Compound  Case  Functional  Remark  Result
bare Al(111)  surface Al atom (bonded to 6 Al, and to Cl and Ta of the adsorbate; 0.3 Å above the adsorbate-free surface's top heavy atom) beside the adsorbed product of the step TaCl5 → TaCl4* + Cl*, coverage 0.91 per nm²  r²SCAN ΔSCF on r²SCAN+rVV10 geometries  its lab check passed, but had no case like this; the product may have lower forms  core-level Al 2p3/2 binding energy (from the Fermi level, calibrated to one measured line) 73.19 eV; core-level Al 2p3/2 binding-energy shift (relative to the substrate's own line) 0.54 eV; initial-state part of the Al 2p3/2 shift (relative to the substrate's own line) 0.51 eV; final-state (screening) part of the Al 2p3/2 shift (relative to the substrate's own line) 0.03 eV
amorphous Al2O3 with 7.2 F per nm²  surface Al atom (bonded to 2 F and O, and to Cl of the adsorbate; 0.2 Å above the adsorbate-free surface's top heavy atom) beside reacted SiHCl3 (split into Cl2HSi (on O) and Cl (on Al)), coverage 0.90 per nm²  r²SCAN ΔSCF on r²SCAN+rVV10 geometries  its lab check passed, but had no case like this; one small patch, and a learned potential made the glass; the surface is metastable, as it has a lower form; its calibration, in a metal, may not carry over; other products may be lower  core-level Al 2p3/2 binding energy (from the vacuum level of the adsorbate-free surface, calibrated to one measured line) 80.84 eV